monoclinic Cd3HgSTe3 in Pm, #6 | HSE06 hybrid DFT | enthalpy of formation -0.52 eV atom⁻¹
monoclinic ScSbO4 in P21/c, #14 | r2SCAN meta-GGA | electron band mass 0.47 m_e
monoclinic silicon(IV) oxide in Cc, #9 | GLLB-SC | theoretical band gap 9.99 eV; vs measured: SiO2 (hexagonal, P3121): band gap 8.9 eV (direct)
orthorhombic Ti2Mo in Fmmm, #69 | RPA@r2SCAN | enthalpy of formation 0.02 eV atom⁻¹